{"compound": "a-Ga-Zn-O (cation ratio Ga:Zn = 2:1)", "system": "Ga atom (bonded to 4 O; to 5 O without the defect; 2.50 Å from the defect) at an O vacancy (charge +2; the missing O was bonded to 2 Ga and 1 Zn; nearest metals Zn at 1.9 Å, Ga at 2.5 Å, Ga at 2.8 Å, Ga at 2.8 Å and Ga at 3.2 Å)", "method": "HSE06 on r2SCAN geometries", "remark": "such values missed their lab check; a learned potential made the glass; the sign means little, as η is near 1", "nuclear quadrupole coupling constant C_Q of ⁷¹Ga [MHz]": 6.5}